First-principles data

amorphous InGaZnO4 generated with a cooling rate of 270 K/ps, O atom (neighbours Ga at 1.85 Å (which has 4 O), Ga at 1.95 Å (5 O), Zn at 2.10 Å (4 O), In at 2.24 Å (5 O); 2.92 Å from the defect) at an O vacancy (charge +2; the missing O was bonded to 2 In and 1 Ga; nearest metals In at 2.6 Å, In at 2.6 Å, Zn at 2.8 Å, In at 2.9 Å and Ga at 3.1 Å)
functional: LAK on r2SCAN geometries
remark: such values missed their lab check; a learned potential made the glass
NQCC C_Q for ¹⁷O: 2.82 MHz
asymmetry η_Q of the quadrupole coupling tensor: 0.21